crystal	symmetry	functional	result
ScMg2Au2Zn2	R-3m, rhombohedral	r2SCAN	imaginary part of the interband dielectric function at 0.5 eV 65; imaginary part of the interband dielectric function at 0.75 eV 38; imaginary part of the interband dielectric function at 1 eV 25; imaginary part of the interband dielectric function at 1.25 eV 32; imaginary part of the interband dielectric function at 1.5 eV 24; imaginary part of the interband dielectric function at 2 eV 13
Y2Ru	I4/mmm, tetragonal	r2SCAN+rVV10	imaginary part of the interband dielectric function at 0.5 eV 23; imaginary part of the interband dielectric function at 0.75 eV 23; imaginary part of the interband dielectric function at 1 eV 29; imaginary part of the interband dielectric function at 1.25 eV 29; imaginary part of the interband dielectric function at 1.5 eV 27; imaginary part of the interband dielectric function at 2 eV 15
MgIrGe2	Cmcm, orthorhombic	r2SCAN	imaginary part of the interband dielectric function at 3 eV 14; imaginary part of the interband dielectric function at 5 eV 11
LaMg2SnGe	I4mm, tetragonal	r2SCAN	imaginary part of the interband dielectric function at 0.5 eV 32; imaginary part of the interband dielectric function at 0.75 eV 28; imaginary part of the interband dielectric function at 1 eV 23; imaginary part of the interband dielectric function at 1.25 eV 14; imaginary part of the interband dielectric function at 1.5 eV 15; imaginary part of the interband dielectric function at 2 eV 19
Sc2MgZn8	Immm	r2SCAN	imaginary part of the interband dielectric function at 0.5 eV 92; imaginary part of the interband dielectric function at 0.75 eV 62; imaginary part of the interband dielectric function at 1 eV 45; imaginary part of the interband dielectric function at 1.25 eV 36; imaginary part of the interband dielectric function at 1.5 eV 37; imaginary part of the interband dielectric function at 2 eV 22
ErCuP2	Pnma, orthorhombic	r2SCAN	imaginary part of the interband dielectric function at 3 eV 16; imaginary part of the interband dielectric function at 5 eV 9.2
Ca3In2Ga3	Cmcm, orthorhombic	r2SCAN	imaginary part of the interband dielectric function at 0.5 eV 26; imaginary part of the interband dielectric function at 0.75 eV 26; imaginary part of the interband dielectric function at 1 eV 29; imaginary part of the interband dielectric function at 1.25 eV 28; imaginary part of the interband dielectric function at 1.5 eV 31; imaginary part of the interband dielectric function at 2 eV 26
Ba2CaAu2	P4/mbm, tetragonal	r2SCAN	imaginary part of the interband dielectric function at 0.5 eV 49; imaginary part of the interband dielectric function at 0.75 eV 47; imaginary part of the interband dielectric function at 1 eV 38; imaginary part of the interband dielectric function at 1.25 eV 28; imaginary part of the interband dielectric function at 1.5 eV 14; imaginary part of the interband dielectric function at 2 eV 8.6
Fe2Co2Pt3	Cmmm	r2SCAN	imaginary part of the interband dielectric function at 0.5 eV 42; imaginary part of the interband dielectric function at 0.75 eV 42; imaginary part of the interband dielectric function at 1 eV 42; imaginary part of the interband dielectric function at 1.25 eV 40; imaginary part of the interband dielectric function at 1.5 eV 35; imaginary part of the interband dielectric function at 2 eV 30
Zr2VRu5B2	P4/mbm, tetragonal	r2SCAN	imaginary part of the interband dielectric function at 0.5 eV 12; imaginary part of the interband dielectric function at 0.75 eV 12; imaginary part of the interband dielectric function at 1 eV 17; imaginary part of the interband dielectric function at 1.25 eV 24; imaginary part of the interband dielectric function at 1.5 eV 36; imaginary part of the interband dielectric function at 2 eV 33
YPt2Si	Cmcm, orthorhombic	r2SCAN	imaginary part of the interband dielectric function at 0.5 eV 16; imaginary part of the interband dielectric function at 0.75 eV 14; imaginary part of the interband dielectric function at 1 eV 14; imaginary part of the interband dielectric function at 1.25 eV 18; imaginary part of the interband dielectric function at 1.5 eV 18; imaginary part of the interband dielectric function at 2 eV 17
CaY2Au4In	R-3m, rhombohedral	r2SCAN	imaginary part of the interband dielectric function at 0.5 eV 83; imaginary part of the interband dielectric function at 0.75 eV 66; imaginary part of the interband dielectric function at 1 eV 40; imaginary part of the interband dielectric function at 1.25 eV 36; imaginary part of the interband dielectric function at 1.5 eV 21; imaginary part of the interband dielectric function at 2 eV 15
Cu2AuSnSe4	I-42m, tetragonal	r2SCAN	imaginary part of the interband dielectric function at 3 eV 5.9; imaginary part of the interband dielectric function at 5 eV 7.9
Ti6PtAs2	P-62m, hexagonal	r2SCAN	imaginary part of the interband dielectric function at 3 eV 17; imaginary part of the interband dielectric function at 5 eV 7.7
LaIrAs	P6_3/mmc, hexagonal	r2SCAN	imaginary part of the interband dielectric function at 0.5 eV 37; imaginary part of the interband dielectric function at 0.75 eV 38; imaginary part of the interband dielectric function at 1 eV 28; imaginary part of the interband dielectric function at 1.25 eV 13; imaginary part of the interband dielectric function at 1.5 eV 11; imaginary part of the interband dielectric function at 2 eV 10
La2Pd2Pb	P4/mbm	r2SCAN	imaginary part of the interband dielectric function at 3 eV 14; imaginary part of the interband dielectric function at 5 eV 7.3
Cu2AgGa	Pmmn, orthorhombic	r2SCAN	imaginary part of the interband dielectric function at 3 eV 13; imaginary part of the interband dielectric function at 5 eV 4.9
Y2HfN3	Immm	r2SCAN	imaginary part of the interband dielectric function at 3 eV 1.6; imaginary part of the interband dielectric function at 5 eV 4.3
Hf2RuRh	Pmma, orthorhombic	r2SCAN	imaginary part of the interband dielectric function at 3 eV 12; imaginary part of the interband dielectric function at 5 eV 14
La6Ir2SeS3	C2/m, monoclinic	r2SCAN+rVV10	imaginary part of the interband dielectric function at 0.5 eV 42; imaginary part of the interband dielectric function at 0.75 eV 30; imaginary part of the interband dielectric function at 1 eV 15; imaginary part of the interband dielectric function at 1.25 eV 9.1; imaginary part of the interband dielectric function at 1.5 eV 5.2; imaginary part of the interband dielectric function at 2 eV 2.9
Ca2LaAg3	Cmmm, orthorhombic	r2SCAN	imaginary part of the interband dielectric function at 0.5 eV 79; imaginary part of the interband dielectric function at 0.75 eV 36; imaginary part of the interband dielectric function at 1 eV 19; imaginary part of the interband dielectric function at 1.25 eV 11; imaginary part of the interband dielectric function at 1.5 eV 7.0; imaginary part of the interband dielectric function at 2 eV 7.3
CaPt4Sn2	P4_2/mnm, tetragonal	r2SCAN	imaginary part of the interband dielectric function at 0.5 eV 52; imaginary part of the interband dielectric function at 0.75 eV 45; imaginary part of the interband dielectric function at 1 eV 29; imaginary part of the interband dielectric function at 1.25 eV 23; imaginary part of the interband dielectric function at 1.5 eV 23; imaginary part of the interband dielectric function at 2 eV 18
Nb2W5Mo5	C2/m	r2SCAN	imaginary part of the interband dielectric function at 0.5 eV 44; imaginary part of the interband dielectric function at 0.75 eV 24; imaginary part of the interband dielectric function at 1 eV 28; imaginary part of the interband dielectric function at 1.25 eV 32; imaginary part of the interband dielectric function at 1.5 eV 31; imaginary part of the interband dielectric function at 2 eV 26
ZrNiRhIn	F-43m	r2SCAN	imaginary part of the interband dielectric function at 3 eV 16; imaginary part of the interband dielectric function at 5 eV 9.4